According to HSE06-D3(BJ)//r²SCAN+rVV10, the etch step (*Ge)GeBr3 + HBr(g) → *GeH + GeBr4(g) (HBr breaking the last Ge-Ge back bond; once the site has reacted with 2 Br2) on Ge(100)-(2×1), with one Br on each dimer atom (1.28 nm² cell) (remark: includes the strain of a crowded layer; its k-points omit Γ, so the gap may be too wide; may include the relief of strain in an etched pit; other bonds change too) has a computed HOMO–LUMO gap of the thin slab after the step (including surface states, any gaseous product removed) of 1.77 eV, a top of the slab's occupied states relative to vacuum at the end of the step, with any evolved gas removed of -6.36 eV and a lowest unoccupied energy level of the slab relative to vacuum after the reaction step and removal of any gaseous product of -4.59 eV.
At the r²SCAN+rVV10 level, the reaction Mg-O-H* + GaMe3 → Mg-O-GaMe2* + CH4 (next cycle's ligand exchange; following O-H* + MgCp2 → O-Mg(C5H5)* + CpH and then O-Mg(C5H5)* + H2O → O-Mg(OH)* + CpH; the grafted Mg is bonded to two O and one OH of the surface) on SiO2(101) (α-cristobalite, 4.9 single silanols/nm²) (1.63 nm² supercell) (remark: the starting surface has a lower form) shows a computed band gap of the thin slab before the reaction step (surface states included) of 5.62 eV, a computed transition-state bandgap of the thin slab with surface states included of 4.37 eV and a computed HOMO–LUMO gap of the thin slab after reaction (including surface states, any gaseous by-product removed) of 4.76 eV.